First-principles data

Task: estimate the RPBE result for C diffusion along the coincidence interface of Mo(110) with N-terminated wurtzite AlN(000-1) (domain-matched at 6:5 surface unit cells, 19.5° twist, AlN carrying strains of 1.4% and -0.6%) (remark: the same calculation in r2SCAN missed its lab check; an idealized interface; some host atoms leave their sites in the lowest form).
Answer: energy of the interstitial C above the most stable state of C there 0.04 eV

Task: estimate the DFT-PBEsol result for C diffusion along the coincidence interface of Ir(111) with bcc Ta(110) (6:5 coincidence cell, rotation angle 19.5°, Ta strained by 0.8% and -1.3%) (remark: the same calculation in r2SCAN missed its lab check; an idealized interface; the defect probably lies lower away from the interface; a lower state lies just beyond the searched zone).
Answer: energy of the interstitial C above the most stable state of C there 0.00 eV